Vanadium (V, which isn't a vacancy) on Ti's site in alpha-Ti [P63/mmc] was studied in DFT (PBEsol) (remark: this method missed its lab check), where its ΔE^f (hydrostatic, ΔV/V_0 = -1.5%) equals -42 meV, its ΔE^f (hydrostatic, ΔV/V_0 = +1.5%) equals 41 meV, its formation energy shift under -2% in-plane biaxial strain on (001) equals -87 meV, its formation energy shift under +2% in-plane biaxial strain on (001) equals 63 meV, its strain-induced shift in formation energy, uniaxial stress along [100], ε = -1% equals -18 meV and its strain-induced shift in formation energy, uniaxial stress along [100], ε = +1% equals 4 meV.